Li3SCl (space group Pmc21) by r2SCAN => mass per unit volume 1.70 g/cc, decomposition energy (negative if stable) 89 meV atom⁻¹, cohesive energy (E_coh) 3.44 eV atom⁻¹
SnMo6S8 (space group R-3) by r2SCAN => mass per unit volume 5.57 g/cc, decomposition energy (negative if stable) 29 meV atom⁻¹, cohesive energy (E_coh) 4.80 eV atom⁻¹, DOS at EF 0.70 per eV per atom
CsIrSe2 (space group P63/mmc) by PBE => mass per unit volume 7.73 g/cc, decomposition energy (negative if stable) 37 meV atom⁻¹, cohesive energy (E_coh) 3.90 eV atom⁻¹
Ni2Hf3Ta2O13 (space group Pm) by PBE => mass per unit volume 7.13 g/cc, decomposition energy (negative if stable) 88 meV atom⁻¹, cohesive energy (E_coh) 6.91 eV atom⁻¹, DOS at EF 0.16 per eV per atom
chalcopyrite BeCN2 by r2SCAN => mass per unit volume 3.34 g/cc, decomposition energy (negative if stable) 130 meV atom⁻¹, cohesive energy (E_coh) 5.71 eV atom⁻¹
Fe2CoPt (space group P4/mmm) by r2SCAN+rVV10 => mass per unit volume 12.10 g/cc, decomposition energy (negative if stable) 62 meV atom⁻¹, cohesive energy (E_coh) 5.45 eV atom⁻¹, DOS at EF 0.45 per eV per atom
CaMg3SiN4 (space group I41/a) by r2SCAN => mass per unit volume 3.02 g/cc, decomposition energy (negative if stable) -31 meV atom⁻¹, cohesive energy (E_coh) 4.65 eV atom⁻¹
LiTlO (space group R-3m) by rev-vdW-DF2 => mass per unit volume 8.01 g/cc, decomposition energy (negative if stable) 15 meV atom⁻¹
beta-As2Te3 (space group R-3m) by r2SCAN+D4 => mass per unit volume 6.20 g/cc, decomposition energy (negative if stable) 19 meV atom⁻¹; vs lab value: As2Te3 (monoclinic, C2/m): density 6.25 g/cm³
CsGaCl4 (space group I-42m) by PBE => mass per unit volume 2.34 g/cc, decomposition energy (negative if stable) 1 meV atom⁻¹, cohesive energy (E_coh) 3.09 eV atom⁻¹
TbLu3C2F2 (space group R3m) by r2SCAN => mass per unit volume 9.20 g/cc, decomposition energy (negative if stable) 13 meV atom⁻¹, DOS at EF 0.16 per eV per atom
Ac3NS3 (space group Pmmn) by r2SCAN => mass per unit volume 6.61 g/cc, decomposition energy (negative if stable) 118 meV atom⁻¹, cohesive energy (E_coh) 5.63 eV atom⁻¹
L12 ZrPt3 by r2SCAN => mass per unit volume 17.27 g/cc, decomposition energy (negative if stable) 14 meV atom⁻¹, cohesive energy (E_coh) 6.79 eV atom⁻¹, DOS at EF 0.11 per eV per atom
Zr7Rh3 (space group P63mc) by r2SCAN => mass per unit volume 7.54 g/cc, decomposition energy (negative if stable) 0 meV atom⁻¹, cohesive energy (E_coh) 6.15 eV atom⁻¹, DOS at EF 0.95 per eV per atom
Li2CoCrO4 (space group P3m1) by r2SCAN+U => mass per unit volume 4.66 g/cc
BaSn2P2 (space group P63/mmc), no spin by r2SCAN => mass per unit volume 5.24 g/cc, cohesive energy (E_coh) 3.64 eV atom⁻¹, DOS at EF 0.01 per eV per atom
LaCuGa (space group Pnma) by LDA => mass per unit volume 7.88 g/cc, DOS at EF 0.63 per eV per atom
La2NiVO6 (space group R-3) by r2SCAN+U => mass per unit volume 6.77 g/cc, decomposition energy (negative if stable) 6 meV atom⁻¹
AsCl3 (space group Pnma) by r2SCAN+D4 => mass per unit volume 2.65 g/cc, decomposition energy (negative if stable) -167 meV atom⁻¹
Ag2Se (space group I-4m2) by PBE => mass per unit volume 3.57 g/cc, decomposition energy (negative if stable) 78 meV atom⁻¹, cohesive energy (E_coh) 2.57 eV atom⁻¹; vs lab value: Ag2Se (P212121): density 8 g/cm³, cohesive energy 2.91 eV per atom (heats of formation)
XeF2 (space group I4/mmm) by r2SCAN+D4 => mass per unit volume 4.47 g/cc, decomposition energy (negative if stable) -19 meV atom⁻¹; vs lab value: density 4.32 g/cm³ (tetragonal, calculated from crystal structure)
K3As7 (space group P-1) by r2SCAN+rVV10 => mass per unit volume 3.37 g/cc, decomposition energy (negative if stable) 15 meV atom⁻¹, cohesive energy (E_coh) 2.85 eV atom⁻¹
Ca2Rh5B4 (space group Fmmm) by PBE => mass per unit volume 6.97 g/cc, decomposition energy (negative if stable) 3 meV atom⁻¹, cohesive energy (E_coh) 5.84 eV atom⁻¹, DOS at EF 0.40 per eV per atom
BaFe2O4 (space group I-4) by r2SCAN+U => mass per unit volume 4.30 g/cc, decomposition energy (negative if stable) 63 meV atom⁻¹; vs lab value: BaFe2O4 (hexagonal, P63/mmc): density 4.78 g/cm³ (298 K, X-ray)